DFT results

We ran DFT-PBEsol on the TaNbVW (110) surface in F-43m, no. 216 (11.2 Å film) and found that its workfunction is 4.8 eV.
We ran DFT-PBEsol on Ir2CoAl in P3m1 and found that its atomic volume is 13 Å³/atom.
When VW5N6 in P-6m2 is calculated with r²SCAN+D3(BJ)-ATM, the density of states within about 0.4 eV of the Fermi energy is 0.478 states/eV per atom.
We ran PET-OMat-S (machine-learned potential) on Pd4Fe7PtCo4Ni4 in I4mm and found that its polycrystalline shear modulus in the Voigt-Reuss-Hill approximation is 44.68 GPa, its Hill-averaged Young's modulus is 123.1 GPa, its maximum zone-centre phonon frequency ω_max of the modelled cell is 292.1 cm⁻¹, its E_mix (ref. PdFe₂CoNi and PdPt₂CoNi, both P4mm) is -15.91 meV per atom, its Poisson's ratio (Voigt–Reuss–Hill average) is 0.378 and its polycrystalline longitudinal sound velocity is 4.802 km/s.
We ran DFT-PBEsol on the (100) surface of Cs2OsO2Cl4 in I4/mmm (3.6 Å film) and found that its surface energy per unit area is 0.1 J m-2.
We ran DFT-PBEsol on Sb substituting for S (site 2 of 3) in Cu2MnSiS4 in Pmn21 (1 in 16) and found that its net spin magnetization integrated over the cell is 19 μB and its largest atomic spin magnetic moment is 4.051 μB.
When the Sc₄TiN₄ (100) surface in I4/m, no. 87 (7.0 Å film) is calculated with HISS (remark: doubtful: it includes the strain energy of another functional's geometry), the surface energy per unit area is 2.0 J m-2.
We ran DFT (r2SCAN) on a substitutional Ge impurity at the Si site in ZrSi₂O₆ in C2/c, no. 15 (1 in 8) and found that its calculated largest gap near EF is 5.544 eV and its calculated highest occupied to lowest unoccupied eigenvalue gap is 5.544 eV.
We ran DFT (LDA) on the BeZnSe₂ (010) surface in Pmc2₁, no. 26 (19.8 Å film) and found that its IP is 5.8 eV.
When a substitutional Ta impurity at the Ti site in TiV₅Pd₂ in P-4m2, no. 115 (1 in 4) is calculated with hybrid DFT (HSE06), the substitution energy is 0.5 eV.
We ran DFT-PBEsol on Be₂Cd₂STe₃ in Pmm2, no. 25 and found that its conduction-band effective mass is 0.16 m₀.
When an ultrathin sheet of MnPt₃O₈ is calculated with hybrid DFT (HSE06), the calculated largest gap near EF is 2.891 eV, the calculated highest occupied to lowest unoccupied eigenvalue gap is 2.891 eV and the largest atomic spin magnetic moment is 2.902 μB.
We ran hybrid DFT (HSE06) on a substitutional Ga impurity at the Cu site in CuPbF₆ in P-1, no. 2 (1 in 4) (remark: doubtful: the moment doesn't fit the electron count, so bands are partly filled on this k-mesh) and found that its calculated largest gap near EF is 1.677 eV, its calculated highest occupied to lowest unoccupied eigenvalue gap is 0.000 eV, its net spin magnetization integrated over the cell is 2.25 μB and its largest atomic spin magnetic moment is 0.831 μB.
When HfTa₂NbC₄ in R3m, no. 160 is calculated with DFT-PBEsol (remark: without LO-TO splitting), the highest phonon wavenumber at q = 0 (without LO–TO splitting) is 694 cm⁻¹.
When Ge substituting for B in LiSrBO3 in P21/c (1 in 4) is calculated with MGGAC, the net spin magnetization integrated over the cell is 1.002 μB and the largest atomic spin magnetic moment is 0.281 μB.
When a neutral Nb vacancy (8-fold site) in Nb8V in I4/mmm (27-atom cell) is calculated with DFT-PBEsol, the density of states within about 0.4 eV of the Fermi energy is 1.334 states/eV per atom.
We ran DFT (r2SCAN) on the ScHfIrCu (110) surface in F-43m, no. 216 (11.4 Å film) and found that its surface energy per unit area is 1.6 J m-2.
We ran optB86b-vdW on a film, in (110) orientation, of TiNiGe (about 8 Å thick (on the ordered crystal's own axes), with Si for the outermost Ge) and found that its IP is 4.2 eV.
We ran hybrid DFT (HSE06) on the Cs₃Rb₃Bi₂ (11-20) surface in P3m1, no. 156 (6.4 Å film) and found that its conduction band minimum below the vacuum level is 1.6 eV.
When Sn₄GeSi₉ in Cm, no. 8 is calculated with OFR2, the density of states within about 0.4 eV of the Fermi energy is 0.172 states/eV per atom.
We ran DFT-PBEsol on the Ti₄Nb₄Zn (100) surface in I4/mmm, no. 139 (14.0 Å film) and found that its workfunction is 3.6 eV.
When the ScZrGa₄ (010) surface in Imm2, no. 44 (9.8 Å film) is calculated with PET-OMAD-S (machine-learned potential), the surface energy per unit area is 1.5 J m-2.
When a neutral C interstitial defect in La₅Pb₃Se in P6₃/mcm, no. 193 (36-atom cell) is calculated with DFT (r2SCAN), the largest displacement of a host atom is 0.764 Å.
We ran SevenNet-l3i5 (machine-learned potential) on a substitutional Ru impurity at the Co site in LaCo in P6₃/mmc, no. 194 (1 in 16) and found that its substitution energy is -0.4 eV.